First-principles data

Calculations on Ag on Zn's site next to interstitial Li in wurtzite ZnO [P63mc] (charge 0, Cs symmetry) with DFT (r2SCAN) yield a mean distance from Li to 2 O neighbours (for the defect's Li) of 1.823 Å and a net spin moment of 0 μB.